{"compound": "Cu2CmBS4", "space_group": "P3_121, trigonal", "method": "r²SCAN", "maximum on-site magnetic moment [Bohr magnetons]": 6.75, "Js [T]": 0.00, "E(lowest non-FM order) − E(FM) [meV per magnetic atom]": -2}
{"compound": "Mn3CoPd2", "space_group": "P-3m1, trigonal", "method": "r²SCAN", "maximum on-site magnetic moment [Bohr magnetons]": 3.91, "Js [T]": 1.95, "absolute value of the spin polarization at EF [%]": 34, "E(lowest non-FM order) − E(FM) [meV per magnetic atom]": 79}
{"compound": "SrCaVMoO6", "space_group": "P4_2, tetragonal", "method": "r²SCAN", "maximum on-site magnetic moment [Bohr magnetons]": 1.41, "Js [T]": 0.00, "E(lowest non-FM order) − E(FM) [meV per magnetic atom]": -139}
{"compound": "Mn2HF3", "space_group": "C222, orthorhombic", "method": "r2SCAN+U", "maximum on-site magnetic moment [Bohr magnetons]": 4.21, "Js [T]": 0.00, "E(lowest non-FM order) − E(FM) [meV per magnetic atom]": -22}
{"compound": "Bi2MnTiO6", "space_group": "Pm, monoclinic", "method": "r2SCAN+U", "maximum on-site magnetic moment [Bohr magnetons]": 3.99, "Js [T]": 0.00, "E(lowest non-FM order) − E(FM) [meV per magnetic atom]": -11}
{"compound": "Cs6Ni5O9(O2)", "space_group": "P-1", "method": "r2SCAN+U", "remark": "the magnetic order is undecided", "maximum on-site magnetic moment [Bohr magnetons]": 0.81, "Js [T]": 0.10, "E(lowest non-FM order) − E(FM) [meV per magnetic atom]": 0.0}
{"compound": "Ti5MoGa2H2", "space_group": "P4/mmm, tetragonal", "method": "r²SCAN", "maximum on-site magnetic moment [Bohr magnetons]": 0.23, "Js [T]": 0.08, "absolute value of the spin polarization at EF [%]": 25}
{"compound": "Fe3GaSn2", "space_group": "P6/mmm, hexagonal", "method": "r²SCAN", "maximum on-site magnetic moment [Bohr magnetons]": 2.47, "Js [T]": 0.00, "absolute value of the spin polarization at EF [%]": 0.00, "E(lowest non-FM order) − E(FM) [meV per magnetic atom]": -15}
{"compound": "VFe3", "space_group": "Fm-3m, cubic", "method": "revTPSS", "maximum on-site magnetic moment [Bohr magnetons]": 2.49, "Js [T]": 1.28, "absolute value of the spin polarization at EF [%]": 1, "E(lowest non-FM order) − E(FM) [meV per magnetic atom]": 94}
{"compound": "TlPbMn2SeBr5", "space_group": "Amm2, orthorhombic", "method": "r2SCAN+U+rVV10", "maximum on-site magnetic moment [Bohr magnetons]": 4.51, "Js [T]": 0.00, "E(lowest non-FM order) − E(FM) [meV per magnetic atom]": -8}
{"compound": "MgCo2P2", "space_group": "I4/mmm", "method": "r²SCAN", "remark": "the magnetic order is undecided", "maximum on-site magnetic moment [Bohr magnetons]": 0.59, "Js [T]": 0.00, "absolute value of the spin polarization at EF [%]": 0.00, "E(lowest non-FM order) − E(FM) [meV per magnetic atom]": -1.7}
{"compound": "V3O4", "space_group": "I4_132, cubic", "method": "r²SCAN", "maximum on-site magnetic moment [Bohr magnetons]": 1.64, "Js [T]": 0.00, "E(lowest non-FM order) − E(FM) [meV per magnetic atom]": -101}
{"compound": "Cr2Te2Se", "space_group": "R-3m", "method": "r2SCAN+rVV10", "maximum on-site magnetic moment [Bohr magnetons]": 3.16, "Js [T]": 0.00, "E(lowest non-FM order) − E(FM) [meV per magnetic atom]": -21}
{"compound": "Ba2PbInO6", "space_group": "Fm-3m, cubic", "method": "r2SCAN+rVV10", "remark": "the magnetic order is undecided", "maximum on-site magnetic moment [Bohr magnetons]": 0.16, "Js [T]": 0.07, "absolute value of the spin polarization at EF [%]": 77, "E(lowest non-FM order) − E(FM) [meV per magnetic atom]": 2}
{"compound": "FeNb11O12", "space_group": "I4/mmm, tetragonal", "method": "r2SCAN+U", "maximum on-site magnetic moment [Bohr magnetons]": 3.21, "Js [T]": 0.00, "absolute value of the spin polarization at EF [%]": 0.00, "E(lowest non-FM order) − E(FM) [meV per magnetic atom]": -34}
{"compound": "ZnNi4O6", "space_group": "Cmcm", "method": "r²SCAN", "maximum on-site magnetic moment [Bohr magnetons]": 1.59, "Js [T]": 0.00, "absolute value of the spin polarization at EF [%]": 0.00, "E(lowest non-FM order) − E(FM) [meV per magnetic atom]": -55}
{"compound": "Mg3GeN", "space_group": "Pm-3m, cubic", "method": "r²SCAN", "remark": "the magnetic order is undecided", "maximum on-site magnetic moment [Bohr magnetons]": 0.11, "Js [T]": 0.03, "absolute value of the spin polarization at EF [%]": 22, "E(lowest non-FM order) − E(FM) [meV per magnetic atom]": 3}
{"compound": "Fe5TiO9", "space_group": "P3c1, trigonal", "method": "r²SCAN", "maximum on-site magnetic moment [Bohr magnetons]": 3.72, "Js [T]": 0.00, "absolute value of the spin polarization at EF [%]": 0.00, "E(lowest non-FM order) − E(FM) [meV per magnetic atom]": -217}
{"compound": "MgFeRhO4", "space_group": "Imma, orthorhombic", "method": "r2SCAN+U", "maximum on-site magnetic moment [Bohr magnetons]": 3.74, "Js [T]": 0.00, "E(lowest non-FM order) − E(FM) [meV per magnetic atom]": -20, "experiment": "MgFeRhO4 (spinel, Fd-3m): saturation moment per atom 0.109 μB (polycrystal)"}
{"compound": "MnPdTe", "space_group": "Pnma, orthorhombic", "method": "r²SCAN", "maximum on-site magnetic moment [Bohr magnetons]": 4.23, "Js [T]": 0.00, "absolute value of the spin polarization at EF [%]": 0.00, "E(lowest non-FM order) − E(FM) [meV per magnetic atom]": -94.4}
{"compound": "nickel dichloride (NiCl2)", "space_group": "P-3m1, trigonal", "method": "HSE06+D3", "maximum on-site magnetic moment [Bohr magnetons]": 1.67, "Js [T]": 0.00, "E(lowest non-FM order) − E(FM) [meV per magnetic atom]": -1, "experiment": "NiCl2 (CdCl2 type, R-3m): ordered moment 2.11 μB (for Ni)"}
{"compound": "CaTi2NbIn2", "space_group": "P4/mmm", "method": "r²SCAN", "maximum on-site magnetic moment [Bohr magnetons]": 0.72, "Js [T]": 0.00, "absolute value of the spin polarization at EF [%]": 0.00, "E(lowest non-FM order) − E(FM) [meV per magnetic atom]": -12}
{"compound": "Fe7GaTe8", "space_group": "C2", "method": "r²SCAN", "maximum on-site magnetic moment [Bohr magnetons]": 3.21, "Js [T]": 0.00, "E(lowest non-FM order) − E(FM) [meV per magnetic atom]": -127}
{"compound": "FePdS", "space_group": "P2_1/m, monoclinic", "method": "r²SCAN", "maximum on-site magnetic moment [Bohr magnetons]": 2.88, "Js [T]": 0.00, "absolute value of the spin polarization at EF [%]": 0.00, "E(lowest non-FM order) − E(FM) [meV per magnetic atom]": -91}